First-principles data

monoclinic (P21/c) HfO2 with In on 6.25% of the cation sites and compensating vacancies on 1.56% of the O sites (clamped to the polar phase's (111) plane at -2% biaxial strain, in its own lowest orientation, one quasi-random Hf30In2O63 cell) was studied in HSE06 on r2SCAN+rVV10 geometries (remark: not checked against measurements; the monoclinic phase is strongly distorted), where its energy relative to the polar orthorhombic Pca2_1 film equals -24.7 meV per formula unit. vacancy-compensated Gd-doped Hf0.5Zr0.5O2 (monoclinic, P21/c) with 12.5% Gd on cation sites and 3.12% vacancies on O sites (epitaxial constraint: polar phase (001), biaxial strain -2%, orientation of lowest energy for this phase, 1 SQS, Hf14Zr14Gd4O62) was studied in PBEsol (remark: not checked against measurements), where its energy relative to the polar orthorhombic Pca2_1 film equals -9.4 meV per formula unit.